| Compound | Space group | Case | Theory | Remark | Result | measured |
|---|---|---|---|---|---|---|
| CaNiCN | P4/nmm | - | GGA-PBEsol | - | compression modulus 158 GPa | - |
| ilmenite-type zinc metagermanate | R3̄ | platinum atom occupying a zinc lattice site, sublattice concentration 1/8 | r2SCAN+rVV10 | - | substitution energy 5.08 eV | - |
| CaY₃Ag₄ intermetallic | P4/mmm | neutral yttrium interstitial, 32-atom simulation cell | TM | - | electronic density of states near the Fermi level (within about 0.4 eV) 0.748 states/eV per atom | - |
| CoNi₃Cu₂Al₆ intermetallic | Amm2 | neutral nickel vacancy defect (site 1 of 3), 24-atom supercell, elemental reference states | HSE | doubtful: it includes the strain energy of another functional's geometry | E_f 1.36 eV | - |
| Sb3Te2Se2 | C2/m | (110) surface, 12.2 Å film | PET-OMAD-S (machine-learned potential) | - | surface energy per unit area 0.27 J/m2 | - |
| ordered MgHfSb₀.₂₅As₀.₇₅ | Amm2 | - | HSE | - | electronic density of states near the Fermi level (within about 0.4 eV) 0.355 states/eV per atom; energy relative to the composition-weighted average of MgHfSb and MgHfAs in their I4/mmm forms 14.71 meV atom⁻¹ | - |
| LaZnAsN(112̄0) slab | R3m | film thickness 4.0 Å | HSE | - | calculated E_gap 0.00 eV | - |
| YSc₂In₃Se₆ (yttrium scandium indium selenide) | C2/m | antimony atom occupying a selenium lattice site (site 1 of 2), sublattice concentration 1/18 | r²SCAN | - | a-axis lattice constant 6.951 Å; unit cell dimension b 12.05 Å; lattice constant c 7.970 Å; average of the 6 shortest interatomic distances from the doping site 3.009 Å; per-atom volume change ΔV/V0 0.209 % | - |
| Y3Ag2Al | P-3m1 | - | rev-vdW-DF2 | doubtful: it includes the strain energy of another functional's geometry | heat of formation -0.39 eV/atom | - |
| CoNi2Cu5 | R3m | (11-20) surface, 6.2 Å film | GGA-PBEsol | - | work function Φ 4.58 eV | - |
| Zr4AlC2Sb | P-6m2 | neutral Zr-on-Sb antisite, 32-atom cell | r2SCAN+D3(BJ)-ATM+SOC | - | electronic density of states near the Fermi level (within about 0.4 eV) 0.475 states/eV per atom | - |
| Cu₂HgSiTe₄ | Pmn2₁ | - | HSE | - | density ρ 6.376 g/cm3; mean distance to the closest neighbouring atom 2.578 Å; a-axis lattice constant 8.644 Å; unit cell dimension b 7.373 Å; lattice constant c 7.079 Å; Te–neighbour distance averaged over the 4 closest atoms 2.643 Å | Cu2HgSiTe4 (stannite, I-42m): density 6.551 g/cm³ (300 K, X-ray) |